Task: estimate the r2SCAN result for the (0001) surface of Al3Mo8N16 (P63/mmc).
Answer: work function Φ 7.13 eV

Q: What does r2SCAN+rVV10 give for Sr4Ga2O6Te (No. 139)?
A: The calculated VBM–CBM gap is 0.39 eV.

Task: estimate the r2SCAN+U (on a learned potential's structures, which DFT didn't relax again where its forces were small, with any size correction from that potential's own relaxations) result for Mg7Fe2O9 (No. 225) (ion: O, by: vacancy, directions: 1) (remark: here with no correction for the supercell's size).
Answer: activation energy for oxygen migration by the vacancy mechanism along the most favourable path 3.87 eV

Q: What does G0W0 with spin-orbit coupling give for Al2SnO4 (Ama2)?
A: The calculated VBM–CBM gap is 5.89 eV.